Calculations on the neutral V$_{\mathrm{Sn}}$ defect (site 1 of 3) in La$_2$AgAu$_3$Sn$_4$ (space group P$\bar{4}$m2) (cell size N$_{atoms}$ = 30) with N12 yield a near-Fermi-level density of states (DOS, window half-width ≈ 0.4 eV) of 0.492 states/eV per atom.
Calculations on the HfCuZn(11$\bar{2}$0) surface (space group P$\bar{6}$m2) (d$_{slab}$ = 6.4 Å) with DFT-r2SCAN yield a near-Fermi-level density of states (DOS, window half-width ≈ 0.2 eV) of 0.814 states/eV per atom.
Calculations on the (100) surface of La2Rh2In3 (space group C2/m) (9.4 Å film) with r2SCAN+SOC yield a vacuum work function of 3.24 eV.
With PET-OMat-S (machine-learned potential), we obtain for As substituting for Sb in Cs2K2ZnSb2 (space group R-3m) (1 in 8) a ΔE$_{sub}$ of 0.03 eV.
Calculations on a (0001) film of Sc6Sn2O (about 10 Å thick (on the ordered crystal's own axes), with Y for the outermost Sc) with HSE12s yield a computed energy band gap of 0.00 eV.
With DFT-PBEsol, we obtain for PbGe$_3$Se$_3$Te (space group Cm) a unit-cell parameter a of 7.045 angstrom, a b-axis lattice constant of 4.064 angstrom, a c of 13.87 angstrom, a D$_{calc}$ of 6.700 g/cm3, an avg. NN distance r$_{NN}$ of 2.786 angstrom and an average distance from Pb to its 3 nearest neighbors of 2.908 angstrom.
With DFT-r2SCAN, we obtain for the beta-RbCuC$_2$(110) surface (d$_{slab}$ = 9.5 Å) a CBM depth below vacuum of 2.47 eV.
Calculations on Zr$_2$TiNbN$_4$ (space group P4mm) with rev-vdW-DF2 yield a near-Fermi-level density of states (DOS, window half-width ≈ 0.2 eV) of 0.366 states/eV per atom.
Calculations on W$_2$Pt$_2$AgAu (space group Imma) with DFT-r2SCAN yield an enthalpy of formation of -0.13 eV per atom.
Calculations on the neutral V$_{\mathrm{Sb}}$ defect in Th$_3$Sb$_4$ (space group I$\bar{4}$3d) (supercell of 28 atoms, under antimony-rich conditions) with DFT-PBEsol (remark: doubtful) yield a defect formation enthalpy ΔH$_f$ of 2.73 eV.
Calculations on the CaIr$_2$RhAl$_4$(10$\bar{1}$0) surface (space group R$\bar{3}$m) (d$_{slab}$ = 3.6 Å) with DFT-r2SCAN yield a vacuum work function of 3.93 eV.
Calculations on the neutral O$_{\mathrm{i}}$ defect in 2H-vanadium(IV) selenide (supercell of 24 atoms, under vanadium-rich conditions) with N12 (remark: doubtful: it includes the strain energy of another functional's geometry) yield a defect formation enthalpy ΔH$_f$ of 2.44 eV.